Computed values

Calculations on an O atom (bonded to 3 In and 1 Zn; 3.01 Å from the defect) at an O vacancy (charge +2; the missing O was bonded to 3 In; nearest metals In at 2.3 Å, In at 2.6 Å, In at 2.7 Å, Ga at 2.8 Å and Ga at 3.1 Å) in amorphous InGaZnO4 (cooled at 3 K/ps) with LAK on r2SCAN geometries (remark: such values missed their lab check; a learned potential made the glass) yield a C_Q (e²qQ/h) of ¹⁷O of -2.64 MHz.